[WC] TiMoSi2 (Pmn21): N(E) within ~0.2 eV of EF = 0.497 states/eV per atom
[PBE+D4] Ga2NP (Pmn21), (100) surface, 5.2 Å film (remark: doubtful: it includes the strain energy of another functional's geometry): surface energy = 1.07 J m⁻²
[r²SCAN] Ga3PAsSb (Imm2, #44): calculated electronic band gap = 0.85 eV
[GGA-PBEsol] wurtzite AlN (P63mc), neutral H interstitial, 48-atom cell: maximum host-atom displacement = 0.040 Å
[HSE06@PBE] KH2OCl3 (Pc, #7): calculated electronic band gap = 4.28 eV
[r2SCAN+D3(BJ)] Mg2CdSnO4 (Pm, #6), neutral V_O defect (next to 1 Cd, 1 Mg and 2 Sn), 32 atoms/cell: calculated largest energy gap near the Fermi level = 0.609 eV, calculated HOMO-LUMO gap = 0.609 eV
[GGA-PBE] BaSrCuO3(0 1 0) surface (Imm2, #44), film thickness 6.0 Å: vacuum work function = 2.87 eV
[PET-OMat-S+D3(BJ) (machine-learned potential)] indium monoselenide (InSe) (R3m, #160), sheet, 2L: cleavage energy Ecl = 0.33 J m⁻²
[r²SCAN] Ta2Nb3N5 (P-6m2, #187): length of lattice vector a = 2.946 Å, c lattice constant = 14.40 Å
[RPBE] LiCl (R-3m), neutral Cu interstitial, under +1% of biaxial strain in the (111) plane, 32-atom cell: cell spin magnetic moment = 1 Bohr magnetons, largest single-site spin moment (m_max) = 0.175 Bohr magnetons
[LAK] Pt2Pd4Si3 (Amm2, #38), Au_Pd defect (site 1 of 3), 1 out of 16 (remark: doubtful: it includes the strain energy of another functional's geometry): substitution energy = 1.20 eV
[GGA-PBEsol] antimony phosphide (SbP), neutral V_Sb defect in a sheet, Sb-rich, in-plane εxx = εyy = +4.5%, 32 atoms per cell: defect formation energy = 0.88 eV